Computed values

Formula  Case  Functional  Remark  Result
reaction Ru(cymene)(chd)* → Ru(cyclo[CH2CHCHCHCHCH])(cymene)* + H* on Ru(10-11)  chd: 1,3-cyclohexadiene, cymene: p-cymene  harmonic transition-state theory on optB88-vdW//rev-vdW-DF2  the same calculation in rev-vdW-DF2 missed its lab check on barriers; a lower path, on which other bonds change too, may exist  log10 of the forward rate constant in s⁻¹ at 200 °C 6.4; log10 of the forward rate constant in s⁻¹ at 300 °C 7.6; log10 of the forward rate constant in s⁻¹ at 400 °C 8.4; 300 °C reverse rate constant per site at unit coverages, log10(k/s⁻¹) -21.4; log10 of the reactive uptake coefficient per gas-surface collision at T = 300 °C 0.0
breakdown of MoO2(C2H5)Cl already adsorbed on molybdenum (110) into MoO2Cl* and C2H5*  -  harmonic transition-state theory on rev-vdW-DF2  this method missed its lab check on barriers; the barrier may be too low, as DFT didn't follow the whole path; an earlier saddle may be higher  log10 of the forward rate constant in s⁻¹ at 200 °C 8.8; log10 of the forward rate constant in s⁻¹ at 300 °C 9.5; log10 of the forward rate constant in s⁻¹ at 400 °C 10.0; 300 °C reverse rate constant per site at unit coverages, log10(k/s⁻¹) 6.5